First-principles data

We ran WC on CsCrSe$_2$ in R$\bar{3}$m and found that its lowest zone-centre optic mode frequency (negative when imaginary) is 61.83 cm^-1.
We ran SevenNet-0+D3(BJ) (machine-learned potential) on Cs$_2$MgCoAg$_2$S$_4$ in C222 and found that its lowest zone-centre optic mode frequency (negative when imaginary) is 15.25 cm^-1.
When SrTiV$_2$O$_8$ in C2/m is calculated with PET-MAD-S 1.6+D3(BJ) (machine-learned potential), the lowest zone-centre optic mode frequency (negative when imaginary) is 21.17 cm^-1.
When BaMnP in P4/nmm is calculated with SevenNet-0 (machine-learned potential), the lowest zone-centre optic mode frequency (negative when imaginary) is 51.34 cm^-1.